DFT results

a collision-limit estimate on ωB97M-V//PBE0-D3(BJ) run on gas-phase reaction TeCl(NHMe) → TeCl + NHMe (remark: not checked against measurements; spin-orbit coupling is treated only roughly) finished: common logarithm of an upper bound on the high-pressure-limit rate constant in s⁻¹ at 200 °C = -5.3, common logarithm of an upper bound on the high-pressure-limit rate constant in s⁻¹ at 300 °C = -1.2, common logarithm of an upper bound on the high-pressure-limit rate constant in s⁻¹ at 400 °C = 1.6
a collision-limit estimate on CCSD(T)//PBE0-D3(BJ) run on the gas-phase reaction Hf(OMe)3(OEt) → Hf(OMe)3 + OEt (remark: not checked against measurements) finished: common logarithm of an upper bound on the high-pressure-limit rate constant in s⁻¹ at 200 °C = -34.0, common logarithm of an upper bound on the high-pressure-limit rate constant in s⁻¹ at 300 °C = -24.3, common logarithm of an upper bound on the high-pressure-limit rate constant in s⁻¹ at 400 °C = -17.4
a collision-limit estimate on PBE0-D3(BJ) run on gas-phase reaction Ir(EtCp)(CO)2 → Ir(CO)2 + EtCp (remark: not checked against measurements; spin-orbit coupling is treated only roughly) finished: common logarithm of an upper bound on the high-pressure-limit rate constant in s⁻¹ at 200 °C = -23.5, common logarithm of an upper bound on the high-pressure-limit rate constant in s⁻¹ at 300 °C = -16.0, common logarithm of an upper bound on the high-pressure-limit rate constant in s⁻¹ at 400 °C = -10.7
a collision-limit estimate on ωB97M(2)//PBE0-D3(BJ) run on gas-phase reaction CoCp(C4H6) → CoCp + butadiene, C4H6: butadiene (remark: not checked against measurements; far from the other functionals) finished: common logarithm of an upper bound on the high-pressure-limit rate constant in s⁻¹ at 200 °C = -25.6, common logarithm of an upper bound on the high-pressure-limit rate constant in s⁻¹ at 300 °C = -17.6, common logarithm of an upper bound on the high-pressure-limit rate constant in s⁻¹ at 400 °C = -12.0
a collision-limit estimate on r2SCAN-D4//PBE0-D3(BJ) run on gas-phase reaction Hf(CH2tBu)(NMe2)3 → Hf(NMe2)3 + CH2tBu (remark: not checked against measurements) finished: common logarithm of an upper bound on the high-pressure-limit rate constant in s⁻¹ at 200 °C = -11.6, common logarithm of an upper bound on the high-pressure-limit rate constant in s⁻¹ at 300 °C = -6.0, common logarithm of an upper bound on the high-pressure-limit rate constant in s⁻¹ at 400 °C = -2.1
a collision-limit estimate on CCSD(T)//PBE0-D3(BJ) run on the gas-phase reaction Ga(NMe2)2(OH) → Ga(NMe2)(OH) + NMe2 (remark: not checked against measurements) finished: common logarithm of an upper bound on the high-pressure-limit rate constant in s⁻¹ at 200 °C = -14.9, common logarithm of an upper bound on the high-pressure-limit rate constant in s⁻¹ at 300 °C = -8.9, common logarithm of an upper bound on the high-pressure-limit rate constant in s⁻¹ at 400 °C = -4.7
a collision-limit estimate on r2SCAN-D4//PBE0-D3(BJ) run on gas-phase reaction ZrCl4 → ZrCl3 + Cl (remark: not checked against measurements) finished: common logarithm of an upper bound on the high-pressure-limit rate constant in s⁻¹ at 200 °C = -35.8, common logarithm of an upper bound on the high-pressure-limit rate constant in s⁻¹ at 300 °C = -26.5, common logarithm of an upper bound on the high-pressure-limit rate constant in s⁻¹ at 400 °C = -20.0
a collision-limit estimate on PBE0-D3(BJ) run on the gas-phase reaction WCl4(NMe2)2 → WCl4(NMe2) + NMe2 (remark: not checked against measurements) finished: common logarithm of an upper bound on the high-pressure-limit rate constant in s⁻¹ at 200 °C = -0.9, common logarithm of an upper bound on the high-pressure-limit rate constant in s⁻¹ at 300 °C = 2.8, common logarithm of an upper bound on the high-pressure-limit rate constant in s⁻¹ at 400 °C = 5.3
a collision-limit estimate on ωB97M-V//PBE0-D3(BJ) run on gas-phase reaction SnMe(OH)3 → Sn(OH)3 + Me (remark: not checked against measurements) finished: common logarithm of an upper bound on the high-pressure-limit rate constant in s⁻¹ at 200 °C = -13.4, common logarithm of an upper bound on the high-pressure-limit rate constant in s⁻¹ at 300 °C = -7.9, common logarithm of an upper bound on the high-pressure-limit rate constant in s⁻¹ at 400 °C = -4.0
a collision-limit estimate on CCSD(T)//PBE0-D3(BJ) run on gas-phase reaction MoO2Cl2(NCMe) → MoO2Cl2 + MeCN, NCMe: acetonitrile (remark: not checked against measurements; at the collision or kT/h limit) finished: common logarithm of an upper bound on the high-pressure-limit rate constant in s⁻¹ at 200 °C = 13.0
a collision-limit estimate on r2SCAN-D4//PBE0-D3(BJ) run on the gas-phase reaction CoBr2 → CoBr + Br (remark: not checked against measurements) finished: common logarithm of an upper bound on the high-pressure-limit rate constant in s⁻¹ at 200 °C = -24.2, common logarithm of an upper bound on the high-pressure-limit rate constant in s⁻¹ at 300 °C = -17.1, common logarithm of an upper bound on the high-pressure-limit rate constant in s⁻¹ at 400 °C = -12.1
a collision-limit estimate on PBE0-D3(BJ) run on gas-phase reaction IrCp(CO)(CNMe) → IrCp(CNMe) + CO, CNMe: methyl isocyanide (remark: not checked against measurements; a ground state's spin is unsure) finished: common logarithm of an upper bound on the high-pressure-limit rate constant in s⁻¹ at 200 °C = -14.1, common logarithm of an upper bound on the high-pressure-limit rate constant in s⁻¹ at 300 °C = -8.3, common logarithm of an upper bound on the high-pressure-limit rate constant in s⁻¹ at 400 °C = -4.3
a collision-limit estimate on ωB97M-V//PBE0-D3(BJ) run on gas-phase reaction Hf(OEt)4 → Hf(OEt)3 + OEt (remark: not checked against measurements) finished: common logarithm of an upper bound on the high-pressure-limit rate constant in s⁻¹ at 200 °C = -33.7, common logarithm of an upper bound on the high-pressure-limit rate constant in s⁻¹ at 300 °C = -24.2, common logarithm of an upper bound on the high-pressure-limit rate constant in s⁻¹ at 400 °C = -17.6
a collision-limit estimate on ωB97M(2)//PBE0-D3(BJ) run on the gas-phase reaction SiMe3(SMe) → SiMe3 + SMe (remark: not checked against measurements) finished: common logarithm of an upper bound on the high-pressure-limit rate constant in s⁻¹ at 200 °C = -23.3, common logarithm of an upper bound on the high-pressure-limit rate constant in s⁻¹ at 300 °C = -16.0, common logarithm of an upper bound on the high-pressure-limit rate constant in s⁻¹ at 400 °C = -10.9
a collision-limit estimate on r2SCAN-D4//PBE0-D3(BJ) run on gas-phase reaction [MoH4]2 → 2 MoH4 (remark: not checked against measurements) finished: common logarithm of an upper bound on the high-pressure-limit rate constant in s⁻¹ at 200 °C = -7.9, common logarithm of an upper bound on the high-pressure-limit rate constant in s⁻¹ at 300 °C = -3.7, common logarithm of an upper bound on the high-pressure-limit rate constant in s⁻¹ at 400 °C = -0.7
a collision-limit estimate on ωB97M(2)//PBE0-D3(BJ) run on gas-phase reaction Ag(dmp) → Ag + dmp, dmp: 3-dimethylaminopropyl (remark: not checked against measurements) finished: common logarithm of an upper bound on the high-pressure-limit rate constant in s⁻¹ at 200 °C = -2.8, common logarithm of an upper bound on the high-pressure-limit rate constant in s⁻¹ at 300 °C = 0.7, common logarithm of an upper bound on the high-pressure-limit rate constant in s⁻¹ at 400 °C = 3.2